First-principles data

formula	space group	method	shear modulus G [GPa]	Young's modulus E [GPa]	Poisson ratio	volumetric mass density [g/cm3]	B [GPa]	A_U
CuSn₂	Fm3̄m	r2SCAN	12.6	35.7	0.42	7.53	72.2	3.9
HfPtAu	P4/nmm	r2SCAN	72.1	192	0.33	17.8	187	1.1
Zr₅Si₃N	P6₃/mcm	r2SCAN	109	265	0.22	6.04	157	0.02
SrCa2Zn2Ga2	R-3m	r2SCAN	25.9	62.1	0.20	4.06	30.2	1.4
LaPdAl	P6̄2m	r2SCAN	32.8	86.8	0.32	6.84	79.3	0.39
BaSr4Nb5O15	P4/mmm	r2SCAN	92.4	238	0.29	5.96	189	0.51
Zr₂TiInC	P4/mmm	r2SCAN	81.0	204	0.26	6.64	140	0.28
WMoSe₂S₂	P6̄m2	r²SCAN+rVV10	38.9	94.5	0.21	7.19	39.8	5.1
Rb₂PdBrCl₃	Amm2	r²SCAN+rVV10	8.9	22.2	0.25	3.40	14.8	0.23
La₆OsI₁₀	P1̄	r²SCAN+rVV10	9.6	24.3	0.26	5.36	16.6	1.3
Y₃Ni₁₉B₁₀	C2/m	r2SCAN	87.4	231	0.32	7.63	218	0.26
Co₂AlSi₂	P3̄m1	r2SCAN	113	285	0.26	5.55	195	0.21